Calculated properties

Formula  Symmetry  System  Functional  Remark  Result
GaZn5  P-3m1  -  DFT-HSE06  -  average DOS within approximately ±0.2 eV of the Fermi level 0.248 states/eV per atom
PdPtBr6  R-3  -  rev-vdW-DF2  -  average DOS within approximately ±0.2 eV of the Fermi level 0.766 states/eV per atom
GaRu3  Fm-3m  using the Fe3Ga cell parameters  DFT (LDA)  -  average DOS within approximately ±0.2 eV of the Fermi level 0.993 states/eV per atom; mean magnitude of the group velocity on the Fermi surface 2.453 10⁵ m/s
FeLa2O6Zn  R-3  under an applied pressure of 20 GPa  DFT-r2SCAN  -  average DOS within approximately ±0.2 eV of the Fermi level 0.125 states/eV per atom; spin polarization near the Fermi level 98.13 %; maximum atom-resolved spin moment 3.356 Bohr magnetons
Sr2Au3Ge  R-3m  +1.5% biaxial strain in the (0001) plane, other dimensions held  r2SCAN-L  -  average DOS within approximately ±0.2 eV of the Fermi level 0.417 states/eV per atom; strain energy 3.546 meV atom⁻¹; avg. in-plane stress (+ = tension) 1.980 GPa
AlRh  I4_1/amd  using the AlCu cell parameters  SG4  -  average DOS within approximately ±0.2 eV of the Fermi level 0.719 states/eV per atom; mean magnitude of the group velocity on the Fermi surface 4.080 10⁵ m/s; orientationally averaged unscreened plasma frequency 5.597 eV; ħω_p,ab 5.550 eV; c-axis Drude plasma frequency 5.688 eV; (ρλ)_avg over directions 8.305 10⁻¹⁶ Ω m²
Ag3AsSe4  P-43m  -  BLYP  doubtful  average DOS within approximately ±0.2 eV of the Fermi level 0.727 states/eV per atom
AuPd2SbSn2  R-3m  using the AuIn2Sn2Sb cell parameters  DFT-r2SCAN  doubtful  average DOS within approximately ±0.2 eV of the Fermi level 0.518 states/eV per atom
AgAsCa  I4/mmm  using the CaLiAs cell parameters  DFT (LDA)  -  average DOS within approximately ±0.2 eV of the Fermi level 0.467 states/eV per atom
WReS3Te  P3m1  -  r2SCAN+D3(BJ)-ATM  -  average DOS within approximately ±0.2 eV of the Fermi level 0.387 states/eV per atom
As2CaCu2  P-3m1  -  DFT-PBEsol  -  average DOS within approximately ±0.2 eV of the Fermi level 0.553 states/eV per atom
MgSc2Si2  P4/mbm  using the Sc2AlSi2 cell parameters  DFT (LDA)  doubtful  average DOS within approximately ±0.2 eV of the Fermi level 0.386 states/eV per atom
GeNbRu2  Fm-3m  using the HfRu2Ge cell parameters  rev-vdW-DF2  -  average DOS within approximately ±0.2 eV of the Fermi level 1.533 states/eV per atom; mean magnitude of the group velocity on the Fermi surface 1.799 10⁵ m/s
Sc2Ni4BCSi2  Amm2  -  DFT-PBEsol  -  average DOS within approximately ±0.2 eV of the Fermi level 0.685 states/eV per atom; G_VRH 88.78 GPa; isotropic Young's modulus in the Voigt–Reuss–Hill (VRH) scheme 230.9 GPa; ν (Hill average) 0.300; longitudinal wave velocity of the polycrystalline aggregate 7.269 km s⁻¹; transverse sound velocity v_t of the polycrystalline aggregate 3.884 km s⁻¹
YCuAs  P63/mmc  -  r2SCAN+rVV10  -  average DOS within approximately ±0.2 eV of the Fermi level 0.484 states/eV per atom
Ag2S2Te2TiZn  Fmm2  -  DFT-PBEsol  -  average DOS within approximately ±0.2 eV of the Fermi level 0.126 states/eV per atom
CNbTa  P2_1/m  -  r2SCAN+SOC  -  average DOS within approximately ±0.2 eV of the Fermi level 0.243 states/eV per atom
diiron silicide (Fe2Si)  P-3m1  biaxial ε_∥ = -0.5%, (0001) plane  DFT (LDA)  -  average DOS within approximately ±0.2 eV of the Fermi level 0.697 states/eV per atom; spin polarization near the Fermi level 31.43 %; maximum atom-resolved spin moment 2.346 Bohr magnetons; strain energy 0.953 meV atom⁻¹; avg. in-plane stress (+ = tension) -2.879 GPa
B2 AlPd  -  -  DFT-HSE06  -  average DOS within approximately ±0.2 eV of the Fermi level 0.258 states/eV per atom; mean magnitude of the group velocity on the Fermi surface 12.74 10⁵ m/s
Au6SbSn  Fm-3m  -  TPSS  -  average DOS within approximately ±0.2 eV of the Fermi level 0.334 states/eV per atom
ZrCuInAl  Pmmm  -  DFT-PBEsol  -  average DOS within approximately ±0.2 eV of the Fermi level 0.358 states/eV per atom; mean magnitude of the group velocity on the Fermi surface 5.718 10⁵ m/s; G_VRH 67.12 GPa; isotropic Young's modulus in the Voigt–Reuss–Hill (VRH) scheme 168.0 GPa; orientationally averaged unscreened plasma frequency 4.592 eV; (ρλ)_avg over directions 16.11 10⁻¹⁶ Ω m²
TaPt2  Immm  -  DFT-HSE06  -  average DOS within approximately ±0.2 eV of the Fermi level 0.418 states/eV per atom; mean magnitude of the group velocity on the Fermi surface 7.433 10⁵ m/s; G_VRH 115.8 GPa; isotropic Young's modulus in the Voigt–Reuss–Hill (VRH) scheme 305.4 GPa; ν (Hill average) 0.318; longitudinal wave velocity of the polycrystalline aggregate 4.645 km s⁻¹
Ca3Pt4Zn  I4/mmm  -  DFT (LDA)  -  average DOS within approximately ±0.2 eV of the Fermi level 0.326 states/eV per atom
HfInIrRh  I-4m2  -  WC  -  average DOS within approximately ±0.2 eV of the Fermi level 0.257 states/eV per atom; mean magnitude of the group velocity on the Fermi surface 7.406 10⁵ m/s